1. ordered Si₀.₅Ge₀.₅ (space group P6₃mc): PET-OMat-S (machine-learned potential) volume 22.0 Å³/atom
2. ordered In₀.₅Ga₀.₅S₀.₅Te₀.₅ (space group Pm), ε_biax = +1.6% in the (001) plane: PBE (remark: doubtful: the k-points may have missed a band edge, or a crossing of bands) electron band mass 0.37 mₑ
3. NaCsGeBr6 (space group F-43m): PBEsol (remark: doubtful) isotropic Poisson ratio (VRH) 0.330, transverse sound velocity vt of the polycrystalline aggregate 1.197 km s⁻¹, elastic Debye temperature θD 121.8 K
4. ordered K₁.₅Na₀.₅TeO₃ (space group P3̄): PBE+D3(BJ) directional harmonic mean hole mass ⟨1/mh*⟩⁻¹ 1.914 mₑ
5. hexagonal BN: SCAN electron band mass 0.53 mₑ
6. Ti₄CN₃ (space group Pmmm): LDA d_max from C to its first coordination shell 2.093 Å
7. ordered CdS₀.₇₅Se₀.₂₅ (space group P3m1): LDA calculated bandgap 0.61 eV
8. PbSnGe₂ (space group R3m): SevenNet-l3i5 (machine-learned potential) volume 31.2 Å³/atom
9. HfGeSi2O8 (space group Immm): r2SCAN calculated lowest direct bandgap 3.280 eV
10. TiTaN2 (space group P4/mmm): PBEsol volume 10.0 Å³/atom
11. InGa₂Al₃As₆ (space group Cm): PBEsol calculated bandgap 0.64 eV
12. InGaSbCl (space group P3m1): vdW-DF-C09 volume 27.6 Å³/atom